With r2SCAN with HSE06 band edges, we obtain for substitutional Cr on the C site in zincblende carborundum (remark: this method missed its lab check on levels) a ZPL (e⁻ capture at q = +2) of 1.47 eV, a reorganization energy for electron capture by the q = +2 defect of 0.39 eV, an average phonon energy ⟨ħω⟩ for electron trapping at a defect of charge +2 of 68 meV, a lower limit of the Huang-Rhys parameter for electron capture at q = +2 of 5.7, a classical barrier height Eb for radiationless electron capture at defect charge +2 of 0.75 eV and a FWHM at 300 K of the luminescence from electron capture by a centre of charge +2 of 0.41 eV.
Calculations on the metal atom (of those within 4 Å) whose 1s level changes most at interstitial H (charge +1) in amorphous oxide with a metal composition of In:Ga:Zn = 4:1:1 with r2SCAN ΔSCF (remark: not checked against measurements; a learned potential made the glass; some sites aren't minima in HSE06; some sites include a lasting rearrangement of the glass) yield a 1-standard-deviation spread of the In 3d XPS chemical shift over the 13 sites at which that atom is indium of 0.27 eV.
With HSE06 on r2SCAN geometries, we obtain for the extrinsic stacking fault (ESF) on (0001) in gallium monoarsenide (#186) (remark: not checked against measurements) a fault energy per unit area of -71.0 mJ/m².
With PBE0-D3(BJ)//ωB97X-D3(BJ), we obtain for gaseous FeBr(CO)4 (name: bromotetracarbonyliron) (remark: not checked against measurements; the double hybrid and the other functionals disagree) a vertical electron affinity (VEA) of 1.78 eV, an EA_ad of 2.53 eV and a vertical detachment energy of the anion of 3.38 eV.
With scalar-relativistic ωB97M-V, we obtain for an isolated Be⁰–Y⁰ atom pair (lowest electronic state found, relative to the separated-atom limit) (remark: not checked against measurements) an interaction potential at an internuclear distance of 0.8 Å of 92.09 eV, an interaction potential at an internuclear distance of 0.9 Å of 60.00 eV, an interaction potential at an internuclear distance of 1 Å of 39.05 eV, an interaction potential at an internuclear distance of 1.1 Å of 25.58 eV, an interaction potential at an internuclear distance of 1.2 Å of 17.06 eV and an interaction potential at an internuclear distance of 1.3 Å of 11.72 eV.
Calculations on C at an interstitial site in monoclinic hafnium(IV) oxide (charge +1, spin 1/2, about C1 symmetry, nucleus: C with 2 O at 1.41 to 1.42 Å and 2 Hf at 2.32 to 2.39 Å, part of the defect and with the most spin) with r2SCAN on HSE06 geometries (remark: in a test radical the isotropic part was over 25% off the all-electron value) yield an isotropic ¹³C hyperfine coupling constant of 188 MHz and an anisotropic ¹³C HFC A_aniso (A∥ = A_iso + 2A_aniso) of 70.2 MHz.
With HSE06, we obtain for an O atom (bonded to 2 Si at 1.61 to 1.68 Å with an angle of 131°; 3.1 Å from the defect's centre; 1.5 Å into the amorphous SiO2 from the interface) at a Si dangling bond (backed by three Si, a centre of the Pb family) (charge -1; 0.7 Å into the Si from the interface) in a stack of Si(001)–SiO2 interface subjected to a biaxial compression of 1.5% (remark: one small model of the interface) an oxygen partial atomic charge (IAO scheme, ground state) of -0.91 e.
With r2SCAN ΔSCF on r2SCAN+rVV10 geometries, we obtain for a Zr atom (bonded to 4 Cl, and to O and Ir of the surface) of intact adsorbed ZrCl4 on Ir(111)-(2×2)-O (θ = 1/4, fcc sites) (adsorbate coverage of 0.98 per nm²) (remark: not checked against measurements; less sure for a transition metal in a compound) a ΔBE(Zr 3d5/2) vs. Zr bonded to 4 Cl in gas-phase ZrCl4, after adding the work function Φ of the adsorbate-free surface of -2.59 eV, an initial-state contribution to ΔCEBE(Zr 3d5/2) w.r.t. Zr bonded to 4 Cl in an isolated ZrCl4 molecule, with the work function φ of the adsorbate-free slab added of 0.06 eV and a screening contribution to the Zr 3d5/2 binding energy shift with respect to Zr bound to 4 Cl in gaseous ZrCl4, with the work function of the adsorbate-free surface added of -2.65 eV.